Computed values

crystal & space group & system & theory & remark & result \\
\hline
Mo2PtAl9 & R3 & Ga(Al) defect (site 3 of 5), site fraction 1/36 & HSE06 & doubtful: the cells may differ in a second way, such as a distortion that only some of them made, so their differences needn't come from the stated change & substitutional energy 0.22 eV \\
Pd3AuSb8 (0001) & R-3 & thickness t = 3.8 Å & PBEsol & - & specific surface energy 0.53 J m-2 \\